Computed values

crystal	space group	method	result
BaSr2Y	P4/mmm	HSE03	density of states within about 0.2 eV of the Fermi energy 1.096 states/eV per atom; avg. Fermi velocity v_F 1.719 10⁵ m/s
Nb4C3	C2/m	r2SCAN+SOC	atomic volume 12.6 Å³/atom